DFT results

HSE06 hybrid DFT gives the carbon interstitial (C_i) in the vicinity of the SiO2–4H-SiC(1-100) interface (0.1 Å into the amorphous SiO2 from interface 1, bonded to 1 C + 1 O + 1 Si at charge +2, bonded to 1 C + 3 Si at charge -2) (remark: one site in one model) a net spin polarization N↑ − N↓ in charge state -1 of 1 Bohr magnetons, a length of the shortest bond formed by the C atom, with C, in the -1 charge state of 1.476 Å, an IAO partial charge on C (charge state -1) of -0.68 e and a maximum Hirshfeld spin moment on a single atom (C), charge state -1 of 0.48 Bohr magnetons.

HSE06 hybrid DFT predicts that oxygen-vacancy–nitrogen complex near the amorphous SiO2/amorphous InGaZnO4 interface (model no. 2) (0.5 Å into the amorphous SiO2 from interface 2) (remark: one site in one model) has a net spin polarization N↑ − N↓ in charge state +3 of 2 Bohr magnetons, a d_min of the N atom (bond to O, q = +3) of 1.219 Å, an IAO partial charge on N (charge state +3) of -0.15 e and a maximum Hirshfeld spin moment on a single atom (N), charge state +3 of 1.03 Bohr magnetons.

HSE06 hybrid DFT gives a Si dangling bond (backed by three Si, a centre of the Pb family) near the interface of SiO2 on (001)-oriented Si (1.0 Å into the Si from interface 1) (remark: one site in one model) a net spin polarization N↑ − N↓ in charge state +1 of 0.00 Bohr magnetons, a length of the shortest bond formed by the Si atom, with Si, in the +1 charge state of 2.28 Å and an IAO partial charge on Si (charge state +1) of 0.15 e.